Computed values

[r2SCAN+rVV10] InO in I4/mmm: maximum acousto-optical figure of merit n⁶p²/(ρv³) for longitudinal sound waves = 83.18 10⁻¹⁵ s³/kg, max. Brillouin FOM (n⁷p²/ρv) = 3276 10⁻⁹ m² s/kg, dn_avg/dP = -13.78 10⁻³ per GPa, maximum stress-optic coefficient = 24.4 per TPa